r2SCAN gives interstitially incorporated Cu in amorphous Ga2O3 (total charge +1, E_F halfway between the band edges, sample mean over cells with the metal at each cell's lowest-energy site) (remark: not checked against measurements; a learned potential made the glass; the glass settled further in some cells) an E_sol (ref. bulk Cu) of -0.35 eV and a solution energy (atomic Cu reference) of -4.25 eV. r2SCAN predicts that nitrogen incorporated in place of oxygen in a low-density amorphous InGaZnO4 network (mass density 4.75 g/cm³) (charge state q = 0, N with one Zn neighbor at 2.02 Å and In neighbors at 2.14 and 2.17 Å) (remark: a learned potential made the glass) has a Bader charge q_Bader of that N of -1.10 e. LAK on r2SCAN geometries predicts that an H atom (neighbours Ga at 1.62 Å (which has 4 O); nearest O at 2.58 and 2.63 Å) at an O vacancy holding one H (charge -1; as H on metal; the missing O was bonded to 3 Ga; nearest metals Ga at 1.8 Å, Ga at 2.4 Å, Ga at 2.5 Å, Ga at 2.6 Å and Zn at 3.0 Å) in gallium zinc oxide (amorphous, 2 Ga per 1 Zn) (remark: such values missed their lab check, which had only other elements; a learned potential made the glass; metals trap two of the electrons, and in HSE06 such forms are almost never as stable as charge +1) has a nuclear quadrupole coupling constant C_Q of ²H of 0.062 MHz and a η_Q of 0.13. ωB97M-V/C-PCM//B3LYP-D4 with no outer waters and a literature proton hydration energy predicts that the aqueous equilibrium [MoO(OH)3(H2O)] ⇌ [MoO(OH)4]⁻ + H⁺ (remark: the same calculation in ωB97M-V/SMD missed its lab check) has a pKa value at 25 °C of 0.9. transition-state theory on RPBE with r2SCAN+rVV10's prefactor gives a single Au adatom at a B-type step on Au(111) (remark: the same calculation in r2SCAN+rVV10 missed its lab check on barriers) a hopping rate per path along the step edge, at its foot, at 25 °C of 6.7e+07 s⁻¹, a hopping rate per path along the step edge, at its foot, at 100 °C of 5e+08 s⁻¹, a hopping rate per path along the step edge, at its foot, at 250 °C of 5e+09 s⁻¹ and a hopping rate per path along the step edge, at its foot, at 400 °C of 1.8e+10 s⁻¹. r2SCAN ΔSCF on r2SCAN+rVV10 geometries predicts that an N atom (in C6H18HfN3; bonded to 2 C and Hf) of the adsorbed product of the step Hf(NMe2)4 → Hf(NMe2)3* + NMe2* on bare Ru(0001) (coverage 0.99 per nm²) (remark: not checked against measurements; the product may have lower forms) has an initial-state shift ΔE_init(N 1s) relative to N bonded to 2 C and Hf in a free Hf(NMe2)4 molecule, corrected by adding the work function of the slab without adsorbate of 1.78 eV. r2SCAN predicts that a pair made of a Li-on-Zn substitution and a S-on-O substitution in zincite (zinc oxide) (charge state -1) (remark: such values missed their lab check) has an O 1s core-electron binding energy shift ΔCEBE referenced to defect-free bulk (initial-state model, mean of 3 atoms at a distance of 2.4 Å from the defect centre) of -1.09 eV and an initial-state O 1s core-level shift ΔE_B with respect to the perfect crystal for the atom at 3.2 Å from the defect centre of -0.48 eV. DD-r2SCAN gives P on N's site next to a vacancy of N in wurtzite GaN (P63mc) (in its lowest form at each charge) (remark: not checked against measurements) a V_rel (q = 0) of 11.7 Å^3, a dE_f/dε for biaxial strain in the (001) plane, tension positive, q = 0 of -200 meV/%, a dE_f/dε for uniaxial stress ∥ [100] (ε > 0 in tension, q = 0, min. over orientations) of -95 meV/% and a strain sensitivity of the defect formation energy under [100] uniaxial tensile stress, signed maximum over orientations (q = 0) of -12 meV/%. PBEsol predicts that silicon impurity at the CSL Σ5 (210)[001] symmetric tilt boundary in fcc rhodium (area per solute atom of 0.81 nm²) (remark: only its sign in r2SCAN was checked against measurements) has a Rice-Wang embrittlement energy per solute atom, signed negative for embrittlers and positive for cohesion enhancers, solute not redistributed after cleavage of 0.34 eV. r2SCAN+rVV10 gives SF6 on clean W(110) (molecular adsorption, coverage 0.88 nm⁻²) (remark: at best metastable, as a reacted form is lower in r2SCAN+rVV10) an E_def,surf of 0.00 eV, a deformation energy of the adsorbate of 0.00 eV, an interaction energy of the deformed adsorbate and surface of -0.28 eV and a change in nonlocal dispersion energy on adsorption of -0.24 eV. r2SCAN predicts that an O atom (bonded to 3 In and 1 Ga; 3.10 Å from the defect) at interstitial H (charge +1; as a hydroxyl; nearest metals In at 2.4 Å, In at 2.8 Å, In at 2.8 Å, In at 2.9 Å and Ga at 3.0 Å) in amorphous 4:1:1 indium-gallium-zinc oxide (remark: such values missed their lab check; a learned potential made the glass; the sign means little, as η is near 1) has a ¹⁷O quadrupole coupling constant (C_Q) of 2.51 MHz and a η_Q of 0.93. rev-vdW-DF2//r2SCAN+rVV10 predicts that Zr(NMe2)4 adsorbed on Si(100)-(2×1), with one H on each dimer atom (molecular adsorption, coverage 0.85 nm⁻²) (remark: not checked against measurements) has an adsorption energy (negative if bound) of -0.64 eV. transition-state theory on optB88-vdW//r2SCAN+rVV10 gives the reaction [C2H5O]* + Hf(NMe2)4 → NMe2* + [C2H5O]Hf(NMe2)3 (Hf(NMe2)4 = tetrakis(dimethylamido)hafnium) at a full inhibitor layer of ethanol (bound by EtOH + OH* → C2H5O* + H2O; 5.4 per nm²), less one molecule per cell, on amorphous Al2O3 film surface with an areal OH density of 7.2/nm² (A = 1.11 nm², P = 10 Pa) (remark: not checked against measurements; from a constrained structure, not a true saddle; one patch of a glass that a learned potential made; the slab has a lower form; with estimated vibrations) an Arrhenius activation energy referenced to the adsorbed state at 250 °C of 1.27 eV, a log10(k/s⁻¹) from the adsorbed state at 250 °C of -2.3, a log10(k_−1/s⁻¹) for the reverse step at 250 °C of 3.5 and a decadic logarithm of the reaction probability per incident molecule at 250 °C of -11.1. transition-state theory on optB88-vdW//r2SCAN+rVV10 gives the reaction [C2F3O2]* + Hf(NMe2)4 → NMe2* + [C2F3O2]Hf(NMe2)3 (Hf(NMe2)4 = tetrakis(dimethylamido)hafnium) at a full inhibitor layer of CF3COOH (bound by CF3COOH + OH* → C2O2F3* + H2O; 3.4 per nm²) on amorphous SiO2 film surface with an areal OH density of 4.1/nm² (A = 1.45 nm², P = 10 Pa) (remark: not checked against measurements; a higher saddle may lie on the way; from a constrained structure, not a true saddle; one patch of a glass that a learned potential made; the by-product is still bonded; the separated products may be too high; the slab has a lower form; with estimated vibrations) a base-10 logarithm of the per-site net rate in s⁻¹ at 150 °C, assuming no competing reactions of 2.8, a base-10 logarithm of the per-site net rate in s⁻¹ at 250 °C, assuming no competing reactions of 1.2 and a base-10 logarithm of the per-site net rate in s⁻¹ at 350 °C, assuming no competing reactions of 0.2. r2SCAN+rVV10 predicts that the etch step ClF3(g) → ClF2 (on 1 O) + F (on 1 Ti) (ClF3 breaking its Cl-F bond) on bare (101) surface of anatase TiO2 (cell area 1.16 nm²) (remark: charges from the smooth valence density) has a summed Bader partial charge of the atoms supplied by the gas (after reaction, before product desorption) of -0.25 e. r2SCAN+rVV10 predicts that wurtzite AlN with 16.7% Er on the cation sublattice (0 GPa, one Al40Er8N48 quasirandom supercell, lowest of the unconstrained ferroelectric switching paths found, 48 formula units) (remark: 4f levels left out) has a volume per cation site at the transition state of 23.19 Å^3, an axial ratio c/a at the transition state of 1.594 and a calculated E_gap (at the transition state) of 3.5 eV. r2SCAN predicts that Si substituting for Ni at the coincidence interface of Si-terminated NiSi2(111) with Ti-terminated TiN(111) (interface area per antisite atom 0.88 nm², commensurate at 7:12 surface cells, 10.9° twist, TiN strains -2.8% / -2.8%) (remark: this method missed its lab check; an idealized interface, with no sites tried inside the TiN; the conductor would break within itself first) has a Rice–Wang change in the work of separation per antisite atom on the TiN fracture surface (negative if embrittling) of -0.08 eV and a work-of-separation change per unit area with the antisite atom on the TiN fracture surface of -0.01 J m-2. r2SCAN-D4//ωB97X-D3(BJ) gives the electron-attachment-induced cleavage of vapor-phase SnH2F into neutral SnH2 and the atomic fluorine anion (remark: not checked against measurements) a 0 K thermochemical threshold energy of 0.78 eV. r2SCAN with HSE06 band edges gives interstitial N in rhombohedral yttrium oxyfluoride (remark: a lower state may be missing; the guest may have taken a host atom's site; a further charge may be stable) a minimum stable charge state of -3 e. HSE06 on r2SCAN+rVV10 geometries gives antipolar orthorhombic (Pbca) HfO2 (clamped to the polar phase's (011) plane at +3% biaxial strain, in its own lowest orientation) (remark: not checked against measurements) a relative energy with respect to the ferroelectric Pca2_1 film of 12.7 meV per formula unit. r2SCAN+rVV10 gives an M-phase (P21/c) Hf0.5Zr0.5O2 (-111) film with 2 layers of metal ions and vacuum on both sides (interleaved Hf and Zr planes, each face modified by 4 replacement(s) of one O with 2 F per 44 Å² cell) (remark: not checked against measurements; it may have no barrier to the lower form; only metastable) a mean bond length of F bound to 1 cation (at the face with the lower vacuum level) of 1.88 Å, a mean Bader charge of F bound to 1 cation (at the face with the lower vacuum level) of -0.64 e, an average M–F_2c bond length at the lower-vacuum-level surface of 2.16 Å, an average net charge from Bader partitioning for fluorine bonded to 2 cations at the surface with the lower vacuum energy level of -0.72 e, an average M–F_3c bond length at the lower-vacuum-level surface of 2.22 Å and an average net charge from Bader partitioning for fluorine bonded to 3 cations at the surface with the lower vacuum energy level of -0.77 e. PBEsol predicts that a single Ag adatom on θ-TaN(0001), with a full layer of NH in the places of the next N (adsorbed without reacting with the surface) (remark: the same calculation in r2SCAN+rVV10 missed its lab check; an idealized termination) has an adatom binding energy E_b, free-atom reference (positive = bound) of 0.51 eV. r2SCAN gives an O atom (bonded to 2 Ga; 3.89 Å from the defect) at an O vacancy (charge +2; the missing O was bonded to 1 Ga and 2 Zn; nearest metals Ga at 1.8 Å, Zn at 2.6 Å, Zn at 3.0 Å, Zn at 3.3 Å and Zn at 3.5 Å) in amorphous 1:3:6 indium-gallium-zinc oxide (remark: such values missed their lab check; a learned potential made the glass; includes a lasting rearrangement of the glass) a ¹⁷O quadrupole coupling constant (C_Q) of -5.22 MHz and a η_Q of 0.80. r2SCAN predicts that Ta at the coincidence interface of Ru(0001) with bcc Ta(110) (substituting on the most open Ru site, one solute atom per 0.76 nm², matched at 6:5 surface cells, rotated by 19.5°, Ta strained by 0.2% and -1.8%) (remark: not checked against measurements; an idealized interface, with no sites tried inside the Ta) has a solute segregation energy, referenced to a substitutional site in bulk Ru (negative values favour segregation) of 0.32 eV.